Computed values

gaseous InMe(OiPr), name: isopropoxo(methyl)indium by binary-encounter-Bethe (BEB) theory on G0W0 levels//ωB97X-D3(BJ) (remark: not checked against measurements) → electron energy at which the ionization cross section peaks 75 eV
amorphous InGaZnO4 (cooled at 3 K/ps), Zn atom (bonded to 4 O; 2.07 Å from the defect) at an O vacancy (charge +2; the missing O was bonded to 1 Ga and 2 Zn; nearest metals Zn at 2.1 Å, Ga at 2.1 Å, Zn at 2.9 Å, In at 2.9 Å and Ga at 3.1 Å) by r²SCAN (remark: not checked against measurements; a learned potential made the glass; includes a lasting rearrangement of the glass; without the cell's charged background, about 0.2 eV higher per unit of positive charge; with the core hole its sign may differ) → initial-state contribution to the Zn 1s binding energy shift from the average over Zn atoms in the defect-free film 0.24 eV, initial-state Zn 1s core-level binding energy shift relative to the same atom in the defect-free structure -0.03 eV